Simulation summary

Calculations on YRu4Pb6 (space group I-42m, tetragonal) with PET-OMat-S (machine-learned potential) yield a bulk modulus of 101 GPa.
With HSE06, we obtain for CoReAs2 (space group P63/mmc) (remark: without LO-TO splitting) a highest Γ-point phonon frequency of 284 cm⁻¹.